Simulation summary

[transition-state theory on PBEsol with r²SCAN+rVV10's prefactor] a single Ag adatom on Pt(100) (remark: the same calculation in r2SCAN+rVV10 missed its lab check on barriers): hopping rate per path in the easiest direction at 25 °C = 200 s⁻¹, hopping rate per path in the easiest direction at 100 °C = 21000 s⁻¹, hopping rate per path in the easiest direction at 250 °C = 4.4e+06 s⁻¹, hopping rate per path in the easiest direction at 400 °C = 8.3e+07 s⁻¹
[r²SCAN molecular dynamics] monolayer WS2, one impact of a neutral 15 eV Ar atom, incident along the normal, aimed at a point 0.1 Å from the highest W atom, on a line that passes 1.77 Å from S at the top and 1.80 Å from S at the top, slab at 0 K, at the moment of the greatest force on the projectile (remark: one trajectory, not a mean): force F exerted on the projectile = 15.2 eV/Å, r_NN(projectile–S) = 2.16 Å, projectile depth below the topmost host atom (negative if above) = -0.98 Å, E_kin of the projectile = 4.33 eV